| Crystal | Symmetry | Case | Functional | Result |
|---|---|---|---|---|
| Ge3SeTe2 | Pmmn, No. 59 | -1.2% uniaxial strain along [100] | DFT-r2SCAN | lattice constant a 4.106 Å; b 12.50 Å; cell length c 5.987 Å; calculated density 5.964 g/cm^3; ⟨d_NN⟩ 2.764 Å; shortest Te–neighbor distance in the first coordination shell 2.884 Å |
| V3Nb3Ge2Si | P-62m, No. 189 | at 10 GPa | DFT-PBEsol | lattice constant a 6.679 Å; cell length c 3.306 Å; calculated density 7.866 g/cm^3; ⟨d_NN⟩ 2.491 Å; shortest V–neighbor distance in the first coordination shell 2.369 Å; longest V–X distance (X = first-shell neighbor) 2.938 Å |
| MnFe3PtNi3 | Imm2, No. 44 | +0.5% biaxial strain in the (001) plane | DFT-r2SCAN | lattice constant a 3.728 Å; b 3.744 Å; cell length c 14.05 Å; calculated density 10.05 g/cm^3; ⟨d_NN⟩ 2.529 Å; shortest Fe–neighbor distance in the first coordination shell 2.501 Å |
| Mg5PbSSe5 | R3, No. 146 | - | DFT-PBEsol | lattice constant a 7.501 Å; cell length c 19.96 Å; calculated density 3.870 g/cm^3; ⟨d_NN⟩ 2.561 Å |
| C5H5NTe3 | P-1, No. 2 | at 1.5 GPa | rVV10 | lattice constant a 4.306 Å; b 7.027 Å; cell length c 13.33 Å; calculated density 3.968 g/cm^3; ⟨d_NN⟩ 1.411 Å; shortest N–neighbor distance in the first coordination shell 1.378 Å |
| HfNi4P2 | P42/mnm, No. 136 | - | DFT-PBE | lattice constant a 6.911 Å; cell length c 3.561 Å |
| CoNi7B4 | Amm2, No. 38 | +1% uniaxial strain along [001] | DFT-PBEsol | lattice constant a 6.932 Å; b 4.186 Å; cell length c 7.032 Å; calculated density 8.350 g/cm^3; ⟨d_NN⟩ 2.085 Å; shortest Ni–neighbor distance in the first coordination shell 2.103 Å |
| H2CdF4 | C2/m, No. 12 | at 2.5 GPa | DFT-PBEsol | lattice constant a 9.630 Å; b 3.863 Å; cell length c 3.850 Å; calculated density 4.527 g/cm^3; ⟨d_NN⟩ 1.303 Å; shortest Cd–neighbor distance in the first coordination shell 2.285 Å |